Computed values

monoclinic HfO2 (space group P21/c), Sn on Hf's site next to Sn on Hf's site, in its lowest form at each charge
functional: HSEsol
remark: not checked against measurements
(+/0) charge transition level above the VBM: 0.16 eV
∂(ε(+1/0) − E<sub>VBM</sub>)/∂P: -1 meV/GPa
pressure derivative of the (+1/0) level depth below the conduction-band minimum: 12 meV/GPa